{"formula": "B8 AlP", "xc": "HSE06", "formation energy from the elements [eV per atom]": -0.4, "measured": "AlP (F-43m): formation enthalpy = -166.5 kJ/mol (single crystal, 298 K)"}
{"formula": "GdFeB4", "sg": "Pbam", "xc": "r2SCAN", "net spin moment [Bohr magnetons per atom]": 0.9}